Calculated properties

With r2SCAN, we obtain for neutral Ta on the Al site in Al₂C₄Ta₅Ti (P-3m1) (48-atom supercell) a maximum displacement of a host atom from its unrelaxed position of 0.068 Å.

With r2SCAN, we obtain for a neutral Ti vacancy (15-fold site) in FeTi₃ (Cmcm) (24-atom supercell) a maximum displacement of a host atom from its unrelaxed position of 0.100 Å.

With PBEsol, we obtain for neutral interstitial Au in AuNaO₂ (P2₁/m) (32-atom supercell) a maximum displacement of a host atom from its unrelaxed position of 1.193 Å.

Calculations on neutral interstitial Bi in BaBiO₆Pt (P312) (27-atom supercell) with r2SCAN yield a maximum displacement of a host atom from its unrelaxed position of 0.405 Å.

With r2SCAN, we obtain for a neutral Cu interstitial defect in Ni₃O₆Pt (R3) (40-atom supercell) (remark: doubtful) a maximum displacement of a host atom from its unrelaxed position of 0.385 Å.

Calculations on neutral interstitial Ag in AgNa₂P (Cmcm) (32-atom supercell) with r2SCAN yield a maximum displacement of a host atom from its unrelaxed position of 0.974 Å.

Calculations on neutral interstitial Nb in F₅Nb₂ (Im-3m) (42-atom supercell) with r2SCAN yield a maximum displacement of a host atom from its unrelaxed position of 0.250 Å.

With r2SCAN, we obtain for a neutral H interstitial defect in Cr₄W (I4/m) (25-atom supercell) a maximum displacement of a host atom from its unrelaxed position of 0.078 Å.

With r2SCAN, we obtain for a neutral Ga vacancy in GaMgZn (C2/m) (24-atom supercell) a maximum displacement of a host atom from its unrelaxed position of 2.110 Å.

Calculations on a neutral O vacancy (site 1 of 4) in F₂MnO₈P₂V (P-1) (28-atom supercell) with HSE06 yield a maximum displacement of a host atom from its unrelaxed position of 1.080 Å.

Calculations on a neutral O interstitial defect in Ir₇Pt (Fm-3m) (32-atom supercell) with r2SCAN yield a maximum displacement of a host atom from its unrelaxed position of 0.266 Å.

Calculations on a neutral Ge-on-Ti antisite (14-fold site) in Ti6IrGe2 (P-62m) (27-atom cell) with r2SCAN yield a maximum displacement of a host atom from its unrelaxed position of 0.111 Å.

With PBEsol, we obtain for a neutral H interstitial defect in FeIr₂ (P2₁/m) (24-atom supercell) a maximum displacement of a host atom from its unrelaxed position of 0.054 Å.

Calculations on neutral interstitial Mg in BaMg₁₁Zn (C2/m) (52-atom supercell) with r2SCAN yield a maximum displacement of a host atom from its unrelaxed position of 1.999 Å.

Calculations on a neutral O interstitial in W2Pt3Pd (Pmm2) (36-atom cell) with r2SCAN yield a maximum displacement of a host atom from its unrelaxed position of 0.211 Å.

Calculations on a neutral O vacancy (site 3 of 4) in O₇P₂Si (P2₁/c) (40-atom supercell) with HSE06 yield a maximum displacement of a host atom from its unrelaxed position of 0.236 Å.

With r2SCAN, we obtain for a neutral Al interstitial in CoAl2 (P4/mmm) (24-atom cell) a maximum displacement of a host atom from its unrelaxed position of 0.413 Å.

Calculations on neutral interstitial Ta in TaTe₃ (P2₁/m) (32-atom supercell) with r2SCAN+D3(BJ) yield a maximum displacement of a host atom from its unrelaxed position of 0.211 Å.

Calculations on neutral interstitial F in F₈SrY₂ (P4/mmm) (33-atom supercell) with PBEsol yield a maximum displacement of a host atom from its unrelaxed position of 0.096 Å.

With r2SCAN, we obtain for a neutral H interstitial defect in Cd₂SSe₂Zn (P3m1) (36-atom supercell) a maximum displacement of a host atom from its unrelaxed position of 0.582 Å.

With PBEsol, we obtain for a neutral B interstitial defect in Au₂CuTe₄ (C2/m) (28-atom supercell) a maximum displacement of a host atom from its unrelaxed position of 0.730 Å.

With r2SCAN, we obtain for neutral interstitial Al in AlIn₂Sr₂ (C2/m) (30-atom supercell) a maximum displacement of a host atom from its unrelaxed position of 0.618 Å.

Calculations on a neutral N interstitial in KCr4O8 (I4/m) (26-atom cell) with r2SCAN yield a maximum displacement of a host atom from its unrelaxed position of 1.071 Å.

Calculations on neutral interstitial Ge in ordered Ge₀.₆Si₀.₄ (Imm2) (30-atom supercell) with r2SCAN yield a maximum displacement of a host atom from its unrelaxed position of 0.171 Å.

Calculations on a neutral Li interstitial defect in Al₆AsN₂P₃ (Cm) (36-atom supercell) with r2SCAN yield a maximum displacement of a host atom from its unrelaxed position of 0.201 Å.

With r2SCAN, we obtain for a neutral O vacancy (site 4 of 4) in CaMg₂O₇Ti₂ (Imm2) (24-atom supercell) a maximum displacement of a host atom from its unrelaxed position of 0.887 Å.

Calculations on neutral interstitial Ag in AgI₂Rb (I-4m2) (36-atom supercell) with r2SCAN yield a maximum displacement of a host atom from its unrelaxed position of 0.302 Å.

Calculations on neutral interstitial Ga in Ga₂IrSr₂ (C2/m) (30-atom supercell) with r2SCAN yield a maximum displacement of a host atom from its unrelaxed position of 0.511 Å.

Calculations on neutral interstitial Bi in Bi₉CaLa₂ (P4/mmm) (24-atom supercell) with r2SCAN yield a maximum displacement of a host atom from its unrelaxed position of 1.028 Å.

Calculations on a neutral C interstitial in HfFeB4 (Cmmm) (24-atom cell) with r2SCAN yield a maximum displacement of a host atom from its unrelaxed position of 0.264 Å.

Calculations on a neutral C interstitial defect in OSc₃ (P6₃/mcm) (24-atom supercell) with r2SCAN yield a maximum displacement of a host atom from its unrelaxed position of 0.071 Å.

With r2SCAN, we obtain for neutral interstitial O in BiCu₆O₈ (Fm-3m) (30-atom supercell) a maximum displacement of a host atom from its unrelaxed position of 0.540 Å.